DFT results

With r²SCAN, we obtain for AcCu2F8Na [#97] a hole mass (in the ab plane) of 43 m_e.
Calculations on EuO8S2Tl [#13] with r²SCAN yield an electron density of states mass of 20 m_e, an effective density of conduction states at 300 K of 2.2e+21 per cm³, a distance to the next conduction band of its spin of 0.00 eV, a distance to the conduction bottom of the other spin of 3.93 eV, a hole mass of 17 m_e and a hole density of states mass of 10 m_e.
Calculations on PtZn3Zr [#11] with r²SCAN yield a states at the Fermi level per eV per atom of its element (Zr 4d) of 1.27, a states at the Fermi level per eV per atom of its element (Pt 5d) of 0.25 and a states at the Fermi level per eV per atom of its element (Zn 3d) of 0.014.
Calculations on CuLaMgTe3 [#11] with r2SCAN+rVV10 yield a hole mass (along b) of 0.27 m_e, a hole mass (at 2° from the normal to the bc plane) of 1.8 m_e and a hole mass (at 2° from c) of 5.1 m_e.
With r²SCAN, we obtain for C4Dy2Fe [#72] a states at the Fermi level of 0.034 per eV per atom.
With r2SCAN+rVV10, we obtain for AgBaBrTe [#129] a formation energy of -1.49 eV/atom.
Calculations on NiCuZn [C2/c] with r²SCAN yield an elastic constant (C11) of 276 GPa, an elastic constant (C12) of 131 GPa, an elastic constant (C13) of 90.9 GPa, an elastic constant (C22) of 262 GPa, an elastic constant (C23) of 105 GPa and an elastic constant (C33) of 292 GPa.
With r²SCAN, we obtain for La2Na3S6Ti [#12] a distance to the next valence band of its spin of 1.48 eV.
Calculations on Na3Te6Ti2V [#12] with r2SCAN+rVV10 yield an electron density of states mass of 1.9 m_e, an effective density of conduction states at 300 K of 6.4e+19 per cm³, a distance to the next conduction band of its spin of 0.17 eV, a distance to the conduction bottom of the other spin of 0.25 eV, a hole mass of 1.4 m_e and a hole density of states mass of 1.9 m_e.
Calculations on NiCu6 [R-3m] with r²SCAN yield a colour CIELAB (L*) of 86, a colour CIELAB (a*) of 0.00, a colour CIELAB (b*) of 5 and a colour CIELAB (C*) of 5.
With r²SCAN, we obtain for Al2CuS4 [#121] a magnetisation of 0.082 T and a spin polarisation at Fermi level of -89 %.
Calculations on ordered Cs0.5K0.5MnCl3 [#15] with r2SCAN+U+rVV10 yield a mean Bader basin volume (Cs) of 38.6 Å³, a mean Bader basin volume (K) of 20.6 Å³, a mean Bader basin volume (Mn) of 14.5 Å³ and a mean Bader basin volume (Cl) of 37.1 Å³.
With r²SCAN, we obtain for Ge4Ir4Sr3 [#217] a calculated band gap of 0.00 eV.
Calculations on P2PdSe3Y6 [#12] with r²SCAN yield a states at the Fermi level of 0.48 per eV per atom.
With r²SCAN, we obtain for Ca2Ge4Ir3Ru [#115] a permittivity at 633 nm (ε1) of -2.3 and a permittivity at 633 nm (ε2) of 19.
Calculations on Br4Cs2Mg [#11] with HSE yield a calculated band gap of 5.39 eV.
Calculations on S8Sc6Ti [#225] with r²SCAN yield a volume of 18.5 Å³/atom.
Calculations on ScCoAl4 [Pmma] with r²SCAN yield a nearest neighbours (Co–Al) of 2.28 Å and a nearest neighbours (Sc–Co) of 2.67 Å.
Calculations on the 119Sn Mössbauer spectrum of CaAu3Sn [P4/nmm] with r²SCAN yield an isomer shift against CaSnO3 or SnO2 (Sn) of 1.69 mm/s, a quadrupole splitting (Sn) of -0.20 mm/s, a field gradient Vzz (Sn) of 2.41 ×10²¹ V/m² and a field gradient's asymmetry (Sn) of 0.00.
Calculations on Al3Ti2Zn [#65] with r²SCAN yield an interband ε2 (3 eV) of 12 and an interband ε2 (5 eV) of 16.
With r²SCAN, we obtain for In3Mg3Sn2 [#47] a wavelength (dip in reflectance) of 600 nm and a reflectance (dip in reflectance) of 80 %.
Calculations on Co4IrTi [#216] with r²SCAN yield a magnetisation of 1.11 T and a spin polarisation at Fermi level of -16 %.
With r2SCAN+rVV10, we obtain for AuInSi2Te6 [#15] a bulk modulus of 22 GPa.
With r²SCAN, we obtain for LaRuSi3 [#107] a unscreened plasma energy of free electrons of 4.28 eV, a least unscreened plasma energy over polarisations of 3.84 eV, a lowest plasmon of 15.73 eV, a plasmonic quality −ε1/ε2 at 633 nm of 0.08, a sunlight absorbed by an opaque piece of 43 % and a daylight through a 10 nm film of 22 %.
Calculations on gold (Au) [#225] with r²SCAN yield a colour CIELAB (L*) of 80, a colour CIELAB (a*) of 22, a colour CIELAB (b*) of 16 and a colour CIELAB (C*) of 27.
With r²SCAN, we obtain for BLiO5U [#14] an elastic constant (C11) of 74.1 GPa, an elastic constant (C12) of 45.5 GPa, an elastic constant (C13) of 41.5 GPa, an elastic constant (C22) of 121 GPa, an elastic constant (C23) of 38.7 GPa and an elastic constant (C33) of 219 GPa.
With r2SCAN+U, we obtain for double perovskite CrFeLa2O6 [#14] an electron density of states mass of 7.5 m_e, an effective density of conduction states at 300 K of 5.1e+20 per cm³, a distance to the next conduction band of its spin of 0.00 eV, a distance to the conduction bottom of the other spin of 1.66 eV, a hole mass of 4.9 m_e and a hole density of states mass of 6.2 m_e.
With r²SCAN, we obtain for CaGaO5Sb [#15] a mean Bader basin volume (Ca) of 12.4 Å³, a mean Bader basin volume (Ga) of 8.8 Å³, a mean Bader basin volume (Sb) of 8.7 Å³ and a mean Bader basin volume (O) of 14.4 Å³.
Calculations on GaNi2Sc2 [#71] with r²SCAN yield a volume of 15.8 Å³/atom.
With r²SCAN, we obtain for Pd8AuSb2 [Cm] a resistivity times mean free path along worst axis of 22.3 ×10⁻¹⁶ Ω m².
Calculations on Cl4Cs2Se [#139] with r2SCAN+rVV10 yield a mean Bader basin volume (Cs) of 37.5 Å³, a mean Bader basin volume (Se) of 26.8 Å³ and a mean Bader basin volume (Cl) of 32.6 Å³.
With r²SCAN, we obtain for O6Ra5Sr [#12] a calculated least direct gap with spin-orbit coupling of 2.24 eV.